First-principles data

## cubic Cs3AlF6 [Fm-3m], -1% uniaxial strain along [111]
RPBE results
energy difference ΔE with respect to the unstrained lattice: 0.049 meV atom⁻¹
σ_uniaxial (tensile > 0): -0.094 GPa

## Hf2N (dihafnium nitride) [P42/mnm, #136], +1.5% biaxial strain in the (001) plane
PET-MAD-S 1.6 (machine-learned potential) results
energy difference ΔE with respect to the unstrained lattice: 8.265 meV atom⁻¹
mean in-plane stress (negative in compression): 5.651 GPa

## Ga2Al3P2As3 [R3m], +1% uniaxial strain along [1-100]
MACE-MPA-0+D3(BJ) (machine-learned potential) results
energy difference ΔE with respect to the unstrained lattice: 0.704 meV atom⁻¹
σ_uniaxial (tensile > 0): 1.045 GPa

## α-quartz silica, +2% biaxial strain in the (11-20) plane
PBE results
energy difference ΔE with respect to the unstrained lattice: 2.869 meV atom⁻¹
mean in-plane stress (negative in compression): 1.958 GPa

## marcasite-type ruthenium diphosphide [Pnnm, #58], +3% uniaxial strain along [100]
r2SCAN results
remark: doubtful
energy difference ΔE with respect to the unstrained lattice: 13.80 meV atom⁻¹

## ordered WSe1.75Te0.25 [P3m1, #156], -2.4% biaxial strain in the (0001) plane
GFN1-xTB (tight binding) results
energy difference ΔE with respect to the unstrained lattice: 14.39 meV atom⁻¹
mean in-plane stress (negative in compression): -5.366 GPa

## Ti3Ag [Pm-3m], +2% biaxial strain in the (001) plane, other dimensions held
EAM (force field) results
energy difference ΔE with respect to the unstrained lattice: 9.179 meV atom⁻¹
mean in-plane stress (negative in compression): 3.954 GPa

## rutile SnO2 [P42/mnm], -2% biaxial strain in the (110) plane
AM05 results
energy difference ΔE with respect to the unstrained lattice: 17.46 meV atom⁻¹
mean in-plane stress (negative in compression): -11.52 GPa

## Ba4PbTi5O15 [P4/mmm, #123], -1% uniaxial strain along [110]
PBE results
energy difference ΔE with respect to the unstrained lattice: 1.178 meV atom⁻¹
σ_uniaxial (tensile > 0): -2.695 GPa

## wurtzite MgTe [P63mc], +2% biaxial strain in the (11-20) plane, other dimensions held
PBEsol results
energy difference ΔE with respect to the unstrained lattice: 6.419 meV atom⁻¹
mean in-plane stress (negative in compression): 1.506 GPa

## YGaAl2N4 [C2/m, #12], +0.5% uniaxial strain along [100]
PET-MAD-S 1.6 (machine-learned potential) results
energy difference ΔE with respect to the unstrained lattice: 0.316 meV atom⁻¹
σ_uniaxial (tensile > 0): 2.000 GPa

## CdInAlO4 [Imma, #74], +3.38% shear strain between [001] and [100]
SevenNet-l3i5 (machine-learned potential) results
energy difference ΔE with respect to the unstrained lattice: 3.423 meV atom⁻¹
shear stress σ_s: 2.584 GPa

## anatase titanium dioxide, +1% uniaxial strain along [110], other dimensions held
GFN1-xTB (tight binding) results
energy difference ΔE with respect to the unstrained lattice: 0.832 meV atom⁻¹
σ_uniaxial (tensile > 0): 2.571 GPa

## B3N2P [Cm], +2.4% uniaxial strain along [010]
MACE-MPA-0+D3(BJ) (machine-learned potential) results
remark: doubtful: it relaxed to a cell whose proportions differ from the given one's by over 8%
energy difference ΔE with respect to the unstrained lattice: 3.498 meV atom⁻¹
σ_uniaxial (tensile > 0): 6.121 GPa

## Si3Ge2Sn [P3m1, #156], +1% uniaxial strain along [0001]
CHGNet 0.3.0 (machine-learned potential) results
energy difference ΔE with respect to the unstrained lattice: 0.251 meV atom⁻¹
σ_uniaxial (tensile > 0): 0.409 GPa

## Li2AuP [P63/mmc, #194], +2.4% biaxial strain in the (0001) plane, other dimensions held
MACE-MPA-0 (machine-learned potential) results
energy difference ΔE with respect to the unstrained lattice: 9.435 meV atom⁻¹
mean in-plane stress (negative in compression): 3.787 GPa